Simulation summary

| compound | symmetry | method | absorption cross section per unit volume of a small sphere in water from 400 to 700 nm [μm²/μm³] | absorption cross section per unit volume of a small sphere in water from 700 to 1350 nm [μm²/μm³] |
|---|---|---|---|---|
| Fe3NbTa2 | P4/mmm, no. 123 | r2SCAN | 11 | 4.6 |
| Ag5SeO6 | C2/m | r2SCAN | 12 | 12 |
| TiScCuS4 | Imma, no. 74 | r2SCAN | 16 | 3.8 |
| Fe2Pd3Cu | P4/mmm | r2SCAN | 15 | 5.0 |
| Zr5AgPb3 | P63/mcm | r2SCAN | 14 | 5.3 |
| Pd2Se3 | R-3c, no. 167 | r2SCAN | 17 | 5.9 |
| InBa | Pmma, no. 51 | r2SCAN | 18 | 6.8 |
| IrYGe2 | Immm, no. 71 | r2SCAN | 12 | 7.4 |
| Ni3NbCa2As4 | P-4m2, no. 115 | r2SCAN | 17 | 7.4 |
| gamma′-PdFe3N | - | r2SCAN | 13 | 5.8 |
| La2Pd6Sb3 | P-62m | r2SCAN | 20 | 5.6 |
| InZr5Sb2 | I4/mcm, no. 140 | r2SCAN | 17 | 5.9 |
| LaGa3 | C2/m | r2SCAN | 11 | 4.1 |
| AlAgZr2 | Pmmm, no. 47 | r2SCAN | 17 | 5.7 |
| Ag2Pd5Hf | I4/mmm, no. 139 | r2SCAN | 12 | 4.0 |
| Mo3Cu2YbO12 | P21/m, no. 11 | r2SCAN+U | 2.8 | 0.25 |
| BiSc6Sb3As2 | C2/m, no. 12 | r2SCAN | 12 | 4.6 |
| Ta2W5Mo | Pbam | r2SCAN | 12 | 4.3 |
| Y6GeAs2Te3 | C2/m | r2SCAN+rVV10 | 12 | 10 |
| Al5CoZr | P4/mmm, no. 123 | r2SCAN | 12 | 6.3 |
| In2AuBa | Cmcm, no. 63 | r2SCAN | 17 | 6.2 |
| Zn3Cu2Ce | P6/mmm, no. 191 | r2SCAN | 25 | 4.5 |
| La2Ge3Si | Pmm2 | r2SCAN | 16 | 5.5 |
| GaAg3Sr | I4mm, no. 107 | r2SCAN | 28 | 4.1 |